the reaction SiN(CH3)2* + H* → HN(CH3)2* + Si* on Si-terminated HfSi(210) (axes b < c < a) by rev-vdW-DF2 -> TS N···Si distance (bond cleavage) 2.06 Å, N–H distance in the transition state, forming bond 1.34 Å, transition-state imaginary-mode wavenumber with immobile slab atoms, sign dropped 1109 cm^-1, transition-state net Bader charge of the adsorbate -0.31 e, change in forward activation energy on including zero-point energy -0.03 eV
the reaction SiH3N(CH3)2* → N(CH3)2* + SiH3* on Si-terminated TaSi2(10-12) precovered with 7.9 Cl per nm², 1.53 nm² cell by rev-vdW-DF2 (remark: the layer has a lower arrangement that the search missed; the surface itself rearranges; the layer rearranges into a higher form than its reference, and a lower one may exist; may include a further rebuilding of the surface) -> TS N···Si distance (bond cleavage) 2.68 Å, transition-state imaginary-mode wavenumber with immobile slab atoms, sign dropped 139 cm^-1, transition-state net Bader charge of the adsorbate -0.99 e, change in forward activation energy on including zero-point energy -0.09 eV